Simulation summary

KIn3CrMo11S12 (P1) by r²SCAN+rVV10 => formation energy -0.67 eV/atom
Fr3SbTe3 (P213) by r²SCAN+D4 => formation energy -0.92 eV/atom
Na3Sr2TaO6 (C2/m) by r2SCAN meta-GGA => formation energy -2.65 eV/atom
W₃Cl₂F₁₄ (P1̄) by r²SCAN+rVV10 => formation energy -2.62 eV/atom
(NH₄)₂InCl₅·H₂O (Pnma) by r²SCAN+rVV10 => formation energy -0.94 eV/atom
PaTa8V7O40 (Cm) by r²SCANh => formation energy -2.88 eV/atom
Ca₃GeSe₂S₂ (R3̄m) by r²SCAN+rVV10 => formation energy -1.83 eV/atom
Ti₄Hg₂AlN₂ (R3m) by r2SCAN meta-GGA => formation energy -1.05 eV/atom
Zn₄InAsSe₄ (R3m) by r²SCAN+rVV10 => formation energy -0.70 eV/atom
YScSeS (R3m) by r2SCAN meta-GGA => formation energy -2.03 eV/atom
SrPbPt₂O₆ (P2₁/m) by r2SCAN meta-GGA => formation energy -1.25 eV/atom
Bi₂W₄Se₅S₃Br₃Cl₃ (P3) by r2SCAN meta-GGA => formation energy -0.80 eV/atom
KZr₆AlSi₉Te₂ (P4̄m2) by r²SCAN+rVV10 => formation energy -0.79 eV/atom
Y₁₇Zr₂N₂₁ (P4/mmm) by r2SCAN meta-GGA => formation energy -1.83 eV/atom
Nb₅Re₂Os (I4/mmm) by r2SCAN meta-GGA => formation energy -0.32 eV/atom
CsC₄Bi₂Se (P2/m) by r2SCAN meta-GGA => formation energy -0.28 eV/atom
Ag2HgSnTe4 (P-42m) by r²SCAN+rVV10 => formation energy -0.12 eV/atom
orthorhombic YPdAl by r2SCAN meta-GGA => formation energy -0.92 eV/atom
Hf₂TiAu₂C₂ (R3̄m) by r2SCAN meta-GGA => formation energy -0.79 eV/atom
Ti₅Sn₂O₁₂ (P2₁/m) by r²SCAN+U+rVV10 => formation energy -2.81 eV/atom
Cu₂Si₃O₇ (Cmc2₁) by r²SCAN+U+rVV10 => formation energy -2.38 eV/atom
CdAl4P4Se (R3m) by r2SCAN meta-GGA => formation energy -0.72 eV/atom
ZrRu₃C (Pm3̄m) by r2SCAN meta-GGA => formation energy -0.37 eV/atom
Li12SiCl16 (I-43m) by r2SCAN meta-GGA => formation energy -1.89 eV/atom
PbCu₁₆Cd₈Si₈Te₇S₂₄ (Cm) by r²SCANh => formation energy -0.52 eV/atom
BaSc₂TeSe₃ (Cmcm) by r2SCAN meta-GGA => formation energy -1.99 eV/atom
Na2ScHf2As3S2 (I4/mmm) by r²SCAN+rVV10 => formation energy -1.36 eV/atom
Rh2ZnGe2 (P-3m1) by r2SCAN meta-GGA => formation energy -0.39 eV/atom
RbThSnP₃ (Cmcm) by r²SCAN+rVV10 => formation energy -0.75 eV/atom
Lu₄Ta₁₁ReO₃₆ (P1) by r²SCANh => formation energy -3.19 eV/atom
Cs2NiSiTe4 (C2/c) by r²SCAN+rVV10 => formation energy -0.58 eV/atom
MnZn₅In₁₁AlSn₆Sb₂₄ (P1) by r2SCAN meta-GGA => formation energy -0.17 eV/atom